Simulation summary

When the reaction MoH(C5H5)2* + H2 → MoH2(C5H5)* + CpH on amorphous HfO2 with 6.7 OH per nm² after the reaction O-H* + MoCp2H2 → O-MoH(C5H5)2* + H2 (surface cell area 1.19 nm²) is calculated with optB88-vdW//r2SCAN+rVV10 (remark: not checked against measurements; a lower path may exist; one patch of a glass that a learned potential made; the reference surface relaxed to a lower form), the transition-state energy relative to the adsorbed state is 1.84 eV and the apparent activation energy relative to the separated reactants is 1.69 eV.
When the reaction HfCp(NMe2)3 → C11H22HfN3* + H* (by C-H scission; HfCp(NMe2)3 = (cyclopentadienyl)tris(dimethylamido)hafnium) at a full inhibitor layer of octylphosphonic acid (bound by OctPO3H2 → PC8H18O3* + ½ H2; 5.4 per nm²) on bare copper(111) (surface cell area 1.48 nm²) is calculated with rev-vdW-DF2//r2SCAN+rVV10 (remark: not checked against measurements; a surface atom is drawn up, over an unknown barrier; from a constrained structure, not a true saddle; its electronic state is in doubt), the apparent activation energy relative to the separated reactants is 3.95 eV, the transition-state energy relative to the adsorbed state is 4.46 eV and the ΔETS, inhibited minus uninhibited surface, each at its best site is 4.30 eV.
When the reaction Hf(NMe2)4 → C8H23HfN4* + H* (by C-H scission; Hf(NMe2)4 = tetrakis(dimethylamido)hafnium) at a full inhibitor layer of (dimethylamino)trimethylsilane (bound by SiMe3(NMe2) → SiC4H12N* + CH3*; 1.1 per nm²) on bare W-terminated (0001) WC (surface cell area 0.88 nm²) is calculated with optB88-vdW//r2SCAN+rVV10 (remark: not checked against measurements; from a constrained structure, not a true saddle), the apparent activation energy relative to the separated reactants is -0.44 eV, the transition-state energy relative to the adsorbed state is 0.78 eV and the ΔETS, inhibited minus uninhibited surface, each at its best site is 2.51 eV.
We ran transition-state theory on rev-vdW-DF2//r2SCAN+rVV10 on the reaction O-H* + GaCl3 → O-GaCl2* + HCl at a full inhibitor layer of (dimethylamino)trimethylsilane (bound by SiMe3(NMe2) + H* → SiC3H9* + C2H7N; 2.7 per nm²) on a-Al2O3 with a surface OH coverage of 7.2 per nm² (surface cell area 1.11 nm², p = 10 Pa) (remark: not checked against measurements; one patch of a glass that a learned potential made; the slab has a lower form; with estimated vibrations) and found that its log10 of the backward rate constant (s⁻¹) at 250 °C is 8.6, its activation energy from the local Arrhenius slope for gaseous product desorption at 250 °C is 0.22 eV and its log10 of the desorption rate constant of the gaseous product in s⁻¹ at 250 °C is 12.8.